compound & system & theory & remark & distance from the Hf atom to its nearest neighbour, O (charge +1) [Å] & displacement of the Hf atom from the lattice site (charge +1) [Å] & distance from the Hf atom to its nearest neighbour, O (charge 0) [Å] & displacement of the Hf atom from the lattice site (charge 0) [Å] \\
\hline
cubic SrTiO3 & substitutional hafnium on the titanium site (Hf(Ti)) & HSE & this charge state isn't settled & 2.03 & 0.03 & 2.04 & 0.00 \\